With HSEsol+SOC, we obtain for the (110) CuY2Ca surface (P4/mmm, tetragonal) (7.4 Å slab) (remark: doubtful: it includes the strain energy of another functional's geometry) a surface energy γ of 0.85 J m-2. Calculations on the (100) V5Ge surface (Cmmm, orthorhombic) (10.3 Å slab) with DFT (r2SCAN) yield a surface energy γ of 2.55 J m-2. With DFT-PBEsol, we obtain for the (110) MoWTa3 surface (C2/m, monoclinic) (8.6 Å slab) a surface energy γ of 3.29 J m-2. With HSE12s, we obtain for the (10-10) surface of La2Pd6Al (P-3m1) (5.0 Å film) (remark: doubtful: it includes the strain energy of another functional's geometry) a surface energy γ of 1.12 J m-2. With DFT (LDA), we obtain for the (100) Cu2LaP2 surface (I4/mmm, tetragonal) (5.8 Å slab) (remark: doubtful: it includes the strain energy of another functional's geometry) a surface energy γ of 1.54 J m-2. Calculations on the (100) CuAgCs2Br6 surface (I4/mmm, tetragonal) (7.4 Å slab) with DFT (r2SCAN) yield a surface energy γ of 0.17 J m-2. With hybrid DFT (HSE06), we obtain for the (100) GaIn5Mg4 surface (P-1, triclinic) (10.2 Å slab) (remark: doubtful: it includes the strain energy of another functional's geometry) a surface energy γ of 0.59 J m-2. Calculations on the (11-20) SnBa2Te3 surface (P-3m1, trigonal) (9.5 Å slab) with r2SCAN+SOC (remark: doubtful: it includes the strain energy of another functional's geometry) yield a surface energy γ of 0.37 J m-2. With DFT-PBEsol, we obtain for the (11-20) CdScCsBr6 surface (P312, trigonal) (3.5 Å slab) a surface energy γ of 0.12 J m-2. Calculations on the (100) Rh2CaGe2 surface (I4/mmm, tetragonal) (8.2 Å slab) with DFT-PBEsol yield a surface energy γ of 1.59 J m-2. Calculations on the (101) surface of Sc3Ni2Ga (P4/mmm) (12.0 Å film) with HISS (remark: doubtful: it includes the strain energy of another functional's geometry) yield a surface energy γ of 1.64 J m-2. Calculations on the (001) Ta3Sc2C4 surface (C2/m, monoclinic) (6.9 Å slab) with DFT (r2SCAN) yield a surface energy γ of 1.82 J m-2. Calculations on the (101) SnCu2Sc2 surface (P4/mbm, tetragonal) (7.8 Å slab) with hybrid DFT (HSE06) (remark: doubtful: it includes the strain energy of another functional's geometry) yield a surface energy γ of 1.42 J m-2. With DFT (r2SCAN), we obtain for the (001) Ni2GeSi surface (P21/m, monoclinic) (17.0 Å slab) a surface energy γ of 1.54 J m-2. With PET-OMat-S (machine-learned potential), we obtain for the (100) Pd2SrSb surface (Pnma, orthorhombic) (3.9 Å slab) a surface energy γ of 0.73 J m-2. Calculations on the (110) AlZnLa surface (Pnma, orthorhombic) (7.9 Å slab) with SevenNet-l3i5 (machine-learned potential) yield a surface energy γ of 0.97 J m-2. With DFT-PBEsol, we obtain for the (100) surface of CoAuCu4Sn6 (C2/m) (18.7 Å film) a surface energy γ of 1.15 J m-2. Calculations on the (100) SnAg2BaS2Se2 surface (C2, monoclinic) (12.3 Å slab) with mBEEF (remark: doubtful: it includes the strain energy of another functional's geometry) yield a surface energy γ of 0.20 J m-2. Calculations on the (10-10) surface of MgCuSb (P63mc) (7.5 Å film) with hybrid DFT (HSE06) (remark: doubtful: it includes the strain energy of another functional's geometry) yield a surface energy γ of 0.85 J m-2. With r2SCAN+rVV10, we obtain for the (001) Ta2TiGe3Si3 surface (C2, monoclinic) (20.0 Å slab) (remark: doubtful: it includes the strain energy of another functional's geometry) a surface energy γ of 2.52 J m-2. Calculations on the (11-20) surface of Mg2STe (R3m) (12.8 Å film) with DFT (r2SCAN) yield a surface energy γ of 0.35 J m-2. With EAM (force field), we obtain for the (10-10) Ni2Co7 surface (P-31m, trigonal) (11.0 Å slab) a surface energy γ of 3.18 J m-2. With optB88-vdW, we obtain for the (100) GaPdRuHf surface (I-4m2, tetragonal) (8.4 Å slab) (remark: doubtful: it includes the strain energy of another functional's geometry) a surface energy γ of 1.99 J m-2. Calculations on the (010) NiPt3RhW surface (Cmcm, orthorhombic) (14.0 Å slab) with DFT-PBEsol yield a surface energy γ of 1.70 J m-2.